DFT results

crystal  case  method  remark  ¹⁷O quadrupolar coupling constant C_Q [MHz]
a-InGaO (In:Ga = 2:1)  O atom (bonded to 1 In and 2 Ga at 1.83 to 2.12 Å), pristine, quenched model 3  HSE06 on r2SCAN geometries  such values missed their lab check; a learned potential made the glass  4.99